Calculated properties

Ra2LaSbO6 (R-3, No. 148), +1.5% axial strain in the [11-20] direction | r²SCAN | uniaxial stress (tension positive): 2.195 GPa
Cd2Mg2SSe3 (P3m1, No. 156) | r²SCAN | E_f: -1.14 eV/atom
La3YTeSe3At4 (Cm, No. 8) | DD-r2SCANH+SOC | calculated bandgap: 2.76 eV
yavapaiite-type BaHfP2O8, +1.5% axial strain in the [001] direction | GAM | calculated bandgap: 4.92 eV